[MACE-MPA-0+D3(BJ) (machine-learned potential)] K3AuSn4 in Pmmn, neutral Au vacancy, 32-atom cell, from the pure elements (remark: doubtful: it relaxed to a cell whose proportions differ from the given one's by over 8%): formation enthalpy = 0.93 eV
[PET-MAD-S 1.6 (machine-learned potential)] trigonal Sn6Ge5Si in No. 156, neutral Ge-site vacancy (site 1 of 5), 36-atom supercell, referenced to the pure elements: formation enthalpy = 0.74 eV
[MACE-MPA-0 (machine-learned potential)] rhombohedral ordered LiMg0.5Zn0.5N in No. 160, neutral antisite Zn on the N sublattice (next to 4 Li, 3 Mg and 1 Zn), 24-atom supercell, referenced to the pure elements: formation enthalpy = 4.50 eV
[DFT (PBEsol)] HfNi2Si2 in P4/nmm, neutral Hf vacancy, 40-atom cell, from the pure elements: formation enthalpy = 4.17 eV
[DFT (PBEsol)] Y2VAsO8 in I-4m2, neutral Y vacancy (site 1 of 2), 36-atom cell, from the pure elements: formation enthalpy = 15.99 eV
[DFT (PBEsol)] monoclinic Sn3Ge3Si in No. 8, neutral interstitial H atom, 42-atom supercell, referenced to the pure elements: formation enthalpy = 0.71 eV
[DFT (r2SCAN)] monoclinic Cd3Ga2GeO8 in No. 8, neutral antisite Ga on the Cd sublattice (site 1 of 3), 28-atom supercell, referenced to the pure elements: formation enthalpy = -1.75 eV
[DFT (r2SCAN)] PtCuAl6 in P4/mmm, neutral Cu vacancy, 32-atom cell, from the pure elements: formation enthalpy = 0.43 eV
[DFT (PBEsol)] Ge3SSeTe in Cm, neutral S-on-Se antisite, 24-atom cell, from the pure elements: formation enthalpy = -0.03 eV
[SevenNet-0 (machine-learned potential)] K2SiH6 in Fm-3m, neutral Si vacancy, 36-atom cell, from the pure elements: formation enthalpy = 2.64 eV
[DFT (r2SCAN)] monoclinic Ti2IrO5 in No. 12, neutral Ti-site vacancy (site 2 of 2), 48-atom supercell, referenced to the pure elements: formation enthalpy = 2.72 eV
[MACE-MPA-0 (machine-learned potential)] GeSi13C2 in Cm, neutral O interstitial, 32-atom cell, from the pure elements: formation enthalpy = -3.12 eV
[MS1] trigonal La2PbI2 in No. 164, neutral I-site vacancy, 35-atom supercell, referenced to the pure elements (remark: doubtful: it includes the strain energy of another functional's geometry): formation enthalpy = 2.93 eV
[DFT (PBEsol)] tetragonal ScCu2O4 in No. 88, neutral Cu-site vacancy, 28-atom supercell, referenced to the pure elements (remark: doubtful): formation enthalpy = 2.10 eV
[DFT (r2SCAN)] tetragonal CaPd2SiP in No. 107, neutral Si-site vacancy, 25-atom supercell, referenced to the pure elements: formation enthalpy = 1.83 eV
[MS-B86bl] Mg6Y2Zr in P6/mmm, neutral Mg vacancy, 27-atom cell, from the pure elements (remark: doubtful: it includes the strain energy of another functional's geometry): formation enthalpy = 1.29 eV
[DFT (r2SCAN)] SrCu in Pnma, neutral Sr vacancy (site 2 of 2), 32-atom cell, Sr-rich: formation enthalpy = 1.84 eV
[hybrid DFT (HSE06)] monoclinic Ti10VSb5 in No. 5, neutral antisite vanadium on the Sb sublattice (next to 10 Ti), 32-atom supercell, referenced to the pure elements (remark: doubtful: it includes the strain energy of another functional's geometry): formation enthalpy = 2.47 eV
[r2SCAN+rVV10] LuSBr in Pmmn, neutral H interstitial, 24-atom cell, from the pure elements: formation enthalpy = 2.18 eV
[mBEEF] RuCoGaSi in F-43m, neutral Ga-on-Si antisite, 32-atom cell, from the pure elements (remark: doubtful: it includes the strain energy of another functional's geometry): formation enthalpy = -0.26 eV
[DFT (r2SCAN)] CsFeF3 in Pm-3m, neutral Cs vacancy, 35-atom cell, from the pure elements (remark: doubtful: the cells may differ in a second way, such as a distortion that only some of them made, so their differences needn't come from the stated change): formation enthalpy = 1.50 eV
[PET-OMat-S (machine-learned potential)] tetragonal La2Ru3RhGe4 in No. 115, neutral interstitial La, 30-atom supercell, referenced to the pure elements: formation enthalpy = 5.02 eV
[PET-OMat-S (machine-learned potential)] rhombohedral CsICl6 in No. 166, neutral Cs-site vacancy, 32-atom supercell, referenced to the pure elements: formation enthalpy = 4.84 eV
[DFT (PBEsol)] CdHgS2 in I-42d, neutral Cu interstitial, 32-atom cell, from the pure elements: formation enthalpy = 1.35 eV
[MACE-MPA-0 (machine-learned potential)] tetragonal Rb5NaO2Te in No. 123, neutral Rb-site vacancy (14-fold site), 36-atom supercell, referenced to the pure elements: formation enthalpy = 1.23 eV
[hybrid DFT (HSE06)] orthorhombic SiO2 in No. 36, neutral interstitial Ar atom, supercell size: 24 atoms, chemical potential limit: O-rich: formation enthalpy = 0.34 eV
[DFT (PBEsol)] tetragonal TaNb14Rh in No. 123, neutral Nb-site vacancy (site 2 of 5), 32-atom supercell, referenced to the pure elements: formation enthalpy = 2.36 eV
[optB86b-vdW] Ba2BiNbO6 in I4/m, neutral Nb vacancy, 40-atom cell, from the pure elements (remark: doubtful: it includes the strain energy of another functional's geometry): formation enthalpy = 11.28 eV
[PET-OMat-S (machine-learned potential)] orthorhombic MoNiB2 in No. 62, neutral antisite Ni on the Mo sublattice, 32-atom supercell, referenced to the pure elements: formation enthalpy = 1.63 eV
[hybrid DFT (HSE06)] Hf3AuCu2Zn3 in P31m, neutral Hf-on-Cu antisite, 27-atom cell, from the pure elements (remark: doubtful: it includes the strain energy of another functional's geometry): formation enthalpy = 2.98 eV
[hybrid DFT (HSE06)] orthorhombic Mg2RhIn3 in No. 51, neutral interstitial H atom, 24-atom supercell, referenced to the pure elements (remark: doubtful: it includes the strain energy of another functional's geometry): formation enthalpy = 1.19 eV
[hybrid DFT (HSE06)] cubic ZrCu4Zn in No. 216, neutral Zn-site vacancy, 24-atom supercell, referenced to the pure elements (remark: doubtful: it includes the strain energy of another functional's geometry): formation enthalpy = 2.17 eV